* La2YCu2Al7 in R-3m: r²SCAN formation enthalpy -0.50 eV/atom
* ThOs<sub>2</sub>Si<sub>2</sub> in I4/mmm: r²SCAN average volume of thorium atoms by Bader partitioning 20.4 Å3, average volume of osmium atoms by Bader partitioning 21.0 Å3, average volume of silicon atoms by Bader partitioning 12.4 Å3
* CsMo4O4(P3O10)(P2O7)2 in P-1: r2SCAN+U electron mass parallel to the b-axis 17 m_0
* Au<sub>2</sub>InGa<sub>2</sub> in P6<sub>3</sub>/mmc: r²SCAN V<sub>zz</sub>(In) 7.18 ×10²¹ V/m², η of the EFG at In 0.00, absolute value of eQV_zz/h at the indium nucleus 134 MHz, highest-frequency In NQR line 22.3 MHz, V<sub>zz</sub>(Ga) -2.65 ×10²¹ V/m², η of the EFG at Ga 0.00
* Rb2PdICl3 in Amm2: r2SCAN+rVV10 formation enthalpy -1.52 eV/atom
* Ba<sub>7</sub>Rh(BO<sub>3</sub>)<sub>6</sub> in R-3: r²SCAN average volume of barium atoms by Bader partitioning 24.0 Å3, average volume of rhodium atoms by Bader partitioning 11.5 Å3, average volume of boron atoms by Bader partitioning 1.7 Å3, average volume of oxygen atoms by Bader partitioning 15.5 Å3
* Zr<sub>2</sub>CoP in P2<sub>1</sub>/m: r²SCAN C<sub>46</sub> 4.3 GPa
* Zn<sub>2</sub>Ni<sub>3</sub>O<sub>8</sub> in C2/m: r2SCAN+U C<sub>46</sub> -16.3 GPa
* Mn7Fe3 in P21: r²SCAN average volume of manganese atoms by Bader partitioning 13.4 Å3, average volume of iron atoms by Bader partitioning 13.6 Å3
* Li2CeSbSe4 in I-4m2: r²SCAN mean atomic volume 24.4 Å³ per atom
* Na<sub>2</sub>ZnGeSe<sub>4</sub> in I-4: r2SCAN+rVV10 absolute value of eQV_zz/h at the germanium nucleus 13.0 MHz, highest-frequency Ge NQR line 2.17 MHz, V<sub>zz</sub>(Se) 32.1 ×10²¹ V/m², η of the EFG at Se 0.43
* Mg2Ru2As in P4/mbm: r²SCAN unscreened Drude plasma frequency ħω_p 3.35 eV, minimum unscreened ħω_p over polarizations 2.52 eV, lowest plasmon energy ħω_pl 12.26 eV, solar absorptance of an opaque sample 48 %, luminous transmittance T<sub>lum</sub> for a 10 nm thin film 21 %, hyperbolic spectral bandwidth Δ(ħω) 0.14 eV